First-principles data

We ran LAK on r²SCAN geometries on a Ga atom (bonded to 4 O; 3.31 Å from the defect) at interstitial H (charge -1; as H on metal; nearest metals Ga at 1.7 Å, Zn at 1.7 Å, Ga at 3.0 Å, Ga at 3.1 Å and Ga at 3.2 Å) in amorphous oxide of Ga and Zn in the atomic ratio 5:1 (remark: such values missed their lab check; a learned potential made the glass; usually not the lowest form at this charge; includes a lasting rearrangement of the glass) and found that its C_Q(⁷¹Ga) is -18.2 MHz. We ran HSE06 on r²SCAN geometries on a Ga atom (bonded to 4 O; 3.62 Å from the defect) at an O vacancy holding one H (charge +1; as H on metal; the missing O was bonded to 4 Ga; nearest metals Ga at 1.9 Å, Ga at 2.2 Å, Ga at 2.3 Å, Ga at 2.5 Å and Ga at 3.3 Å) in amorphous In-Ga oxide (In:Ga = 1:5) (remark: such values missed their lab check; a learned potential made the glass) and found that its C_Q(⁷¹Ga) is 18.7 MHz. We ran LAK on r²SCAN geometries on a Ga atom (bonded to 4 O; 2.71 Å from the defect) at an O vacancy holding one H (charge +1; as H on metal; the missing O was bonded to 2 Ga and 1 Zn; nearest metals Ga at 1.8 Å, Zn at 2.1 Å, Ga at 2.7 Å, Ga at 3.6 Å and Ga at 3.6 Å) in amorphous oxide of Ga and Zn in the atomic ratio 2:1 (remark: such values missed their lab check; a learned potential made the glass) and found that its C_Q(⁷¹Ga) is -13.3 MHz.